Calculated properties

silicon dangling bond back-bonded to three oxygen atoms near the interface of SiO₂ with Si₀.₅Ge₀.₅(001) coherently strained to Si, 3.6 Å into the amorphous SiO2 from interface 2, total charge 0, reaction: Si-H + H′2 → Si-H′ + HH′; r²SCAN+rVV10 (remark: one path at one site in one model; an end point may not be fully relaxed; the same calculation in HSE06 missed its lab check); energy of the initial state relative to the neutral passivated site alone and H2 in the gas: 0.18 eV; energy of the transition state relative to the neutral passivated site alone and H2 in the gas: 2.53 eV
N dangling bond (backed by three Al) near the interface of Al₂O₃ on Al₀.₂₅Ga₀.₇₅N(0001), 1.1 Å into the Al0.25Ga0.75N from interface 2, the N face, (000-1), of Al0.25Ga0.75N against Al2O3, total charge 0, reaction: N-H + H′2 → N-H′ + HH′; HISS (remark: one path at one site in one model; not checked against measurements); energy of the initial state relative to the neutral passivated site alone and H2 in the gas: 0.90 eV; energy of the transition state relative to the neutral passivated site alone and H2 in the gas: 3.14 eV; energy of the final state relative to the neutral passivated site alone and H2 in the gas: 0.90 eV